DFT results

| compound | symmetry | functional | result |
|---|---|---|---|
| C<sub>3</sub>Si | P-4m2 | DFT-PBEsol | second-order elastic constant C<sub>33</sub> 680.8 GPa; second-order elastic constant C<sub>44</sub> 308.8 GPa |
| TiGe | P6<sub>3</sub>/mmc | MACE-MPA-0 (machine-learned potential) | atomic volume 22 Å3/atom |
| MgAl<sub>2</sub>SnO<sub>6</sub> | P-3m1 | PBE+D3(BJ) | atomic volume 11 Å3/atom |
| ordered Rb<sub>0.5</sub>K<sub>0.5</sub>BiO<sub>2</sub> | C2 | DFT-PBE | formation energy from the elements -1.4 eV/atom |